Calculated properties

Sr<sub>2</sub>ZnNpS<sub>5</sub> (#36) by r2SCAN → distance to the next valence band of its spin 0.00 eV
ZrTi2W (P4/mmm) by r2SCAN → states at the Fermi level 1.58 per eV per atom
Ni<sub>6</sub>SnSb (#123) by r2SCAN (remark: metallic, and in good metals electrons carry most of the heat) → bulk over shear modulus 2.22, longitudinal sound speed 5.54 km/s, transverse sound speed 2.94 km/s, mean sound speed 3.29 km/s, Debye temperature 421 K, minimum lattice thermal conductivity 1.2 W/(m K)
KFe3(HAsO4)2(AsO4)2 (C2/c) by HSE06 → computed least direct gap 3.92 eV
CuAuSi<sub>2</sub> (#10) by r2SCAN → colour CIELAB (L*) 72, colour CIELAB (a*) 2, colour CIELAB (b*) -5, colour CIELAB (C*) 5
Tb2CuGe6 (Amm2) by r2SCAN → density 7.76 g/cm³
Mg<sub>2</sub>AlTaN<sub>4</sub> (#31) by r2SCAN → elastic constant (C44) 85.3 GPa, elastic constant (C55) 84.3 GPa, elastic constant (C66) 61.0 GPa
Ti<sub>2</sub>InN (#166) by r2SCAN → unscreened plasma energy of free electrons 3.36 eV, least unscreened plasma energy over polarisations 3.26 eV, lowest plasmon 14.66 eV, sunlight absorbed by an opaque piece 45 %, daylight through a 10 nm film 20 %, width of hyperbolic range 0.00 eV